Simulation summary

Cd3 Mg3 S4 Se2 (P3m1), (0001) in-plane biaxial strain of -1.5%
functional: PBEsol+D3
conduction-band effective mass: 0.17 m0

Fr2TeCl6 (Fm-3m), +1.6% biaxial strain in the (110) plane
functional: PBEsol
theoretical band gap: 2.7 eV

C6H4BrNO3 (P21/c)
functional: r2SCAN+D3(BJ)
conduction-band effective mass: 2.32 m0

C18H8B2N4O4 (P-1)
functional: CHGNet 0.3.0+D3(BJ) (machine-learned potential)
minimum optical phonon frequency ω_min at the Γ point (imaginary modes negative): 32.30 cm-1

C12H14Cl2N2O8 (P-1)
functional: LDA
remark: doubtful
conduction-band effective mass: 2.28 m0

Br4 Mn1 Rb2 (Fmmm), +2% strain along the [001] axis, no transverse cell relaxation
functional: r2SCAN
net magnetic moment μ: 0.0 μB per atom

Ba1 Co2 Si1 (Pmmn)
functional: PBEsol
net magnetic moment μ: 0.4 μB per atom

Al3 Ga3 N4 P2 (P3m1), under uniaxial strain of -1.5% in the [11-20] direction
functional: PBEsol
average volume per atom: 13 Å³/atom

TaAs2 (C2/m), +2% biaxial strain in the (001) plane
functional: PET-OMat-S+D3(BJ) (machine-learned potential)
energy difference ΔE with respect to the unstrained lattice: 12.38 meV/atom
average in-plane stress (tensile positive): 5.240 GPa

Ca1 Mg1 (Pm-3m)
functional: r2SCAN
mass density: 1.704 g/cm3
mean NN distance: 3.441 angstrom
lattice parameter along the a axis: 3.973 angstrom
⟨d⟩ from the Ca site to its 8 NNs: 3.441 angstrom

Ba3CaTe4 (P4/mmm)
functional: LDA
Hill-averaged shear modulus GH: 20.16 GPa
aggregate Young's modulus Y (VRH): 51.09 GPa
C11: 61.80 GPa
C12: 37.29 GPa
C13: 9.82 GPa

Lu2 N1 (P63mc)
functional: r2SCAN
formation energy from the elements: -1.3 eV per atom

Ag1 Cu2 Zn1 (P4/mmm)
functional: OFR2
density of states within about 0.2 eV of the Fermi energy: 0.291 states/eV per atom
average Fermi velocity: 10.19 10⁵ m/s

Ge1 Si1 Ta1 (P3112), -2.4% strain along the [0001] axis, no transverse cell relaxation
functional: r2SCAN+SOC
density of states within about 0.2 eV of the Fermi energy: 0.306 states/eV per atom
energy difference ΔE with respect to the unstrained lattice: 13.38 meV/atom
axial stress under uniaxial loading (tensile positive): -12.33 GPa

As1 Be1 Ca1 H1 (P3m1), at the lattice parameters of CaBePH
functional: HSE06
C33: 126.0 GPa
C44: 65.98 GPa
Voigt-Reuss-Hill Poisson ratio ν_VRH: 0.202
polycrystalline longitudinal elastic wave velocity vl: 6.805 km s⁻¹
transverse elastic wave velocity in the polycrystal: 4.159 km s⁻¹
Debye temperature ΘD from the average sound velocity: 574.1 K

C1 Ge6 Pb5 (Pm)
functional: HSE12
average volume per atom: 25 Å³/atom

Li2 Mg1 S4 Sn1 (I-42m)
functional: PBEsol
lattice parameter along the a axis: 5.548 angstrom
cell parameter along the c axis: 11.29 angstrom
mass density: 2.724 g/cm3
mean NN distance: 2.409 angstrom

O8 Sr1 Ti1 V2 (P-3m1), (11-20) in-plane biaxial strain of +1.2%
functional: PET-OMat-S (machine-learned potential)
average volume per atom: 15 Å³/atom

Ni4 Pd1 Ti1 (F-43m)
functional: PBEsol
remark: without LO-TO splitting
highest optical phonon frequency at Γ: 429 cm-1

Al3 Co3 W2 (P4mm)
functional: MACE-MPA-0 (machine-learned potential)
Hill-averaged shear modulus GH: 82.82 GPa
aggregate Young's modulus Y (VRH): 214.6 GPa
C11: 244.5 GPa
C12: 150.5 GPa
C13: 137.4 GPa
C33: 234.3 GPa

Co1 Ni9 Pt2 (P-3m1), (0001) in-plane biaxial strain of -0.5%
functional: PET-OMat-S (machine-learned potential)
average volume per atom: 12 Å³/atom

Ba1 O6 Rh1 S1 (P312), sheared by +2.25% between the [0001] and [11-20] axes
functional: AM05
net magnetic moment μ: 0.0 μB per atom

Ag1 Mg1 Pd2 (P4/mmm)
functional: r2SCAN
C13: 117.1 GPa
C33: 143.8 GPa
C44: 77.54 GPa
Voigt-Reuss-Hill Poisson ratio ν_VRH: 0.345
polycrystalline longitudinal elastic wave velocity vl: 4.475 km s⁻¹
transverse elastic wave velocity in the polycrystal: 2.175 km s⁻¹

Cd2 Hg3 S2 Se3 (Cm), (100) in-plane biaxial strain of -1.2%
functional: r2SCAN
longest center-to-vertex distance in the S coordination polyhedron: 2.589 angstrom
strain along the (100) plane normal: 1.393 %